an Al₀.₇₅In₀.₂₅Sb/InP₀.₀₆₂₅As₀.₉₃₇₅ heterostructure, pseudomorphic on AlSb(001) was studied in HSE06+SOC, where its conduction band offset ΔEc (positive if lower in Al0.75In0.25Sb) equals -1.441 eV, its valence band offset ΔEv (positive if lower in InP0.0625As0.9375) equals 0.306 eV, its computed band gap of Al0.75In0.25Sb equals 1.350 eV and its computed band gap of InP0.0625As0.9375 equals 0.215 eV.

a hexagonal NbN (10-11)/Cs₂S₃ (010) stack was studied in r²SCAN+rVV10 with HSE06 band edges (remark: this method failed a lab check: a barrier's change between two metals on one substrate), where its n-type barrier height equals 0.22 eV and its p-type barrier height equals 2.20 eV.

Within a dielectric-dependent hybrid+SOC, Sr0.5Pb0.5Zr0.75Ti0.25O3/KNbO3 on KTa0.75Nb0.25O3(001) (remark: this method failed a lab check: barrier for electrons) is found to have a conduction band offset ΔEc (positive if lower in Sr₀.₅Pb₀.₅Zr₀.₇₅Ti₀.₂₅O₃) of -1.570 eV.

Within r²SCAN with hybrid band edges, an amorphous SrTiO₃/GaN stack (remark: a learned potential made the glass; this method failed a lab check: barrier for electrons) is found to have a conduction band offset (CBO, barrier for electrons) of 1.774 eV. When the interface of GaN with SrTiO3 is measured, the conduction band offset is 0.2 eV (GaN's edge is the higher, MBE film, XPS).